We ran HSEsol on Hg2 S5 Se1 Zn4 (P3m1, #156) and found that its calculated minimum direct band gap is 0.779 eV.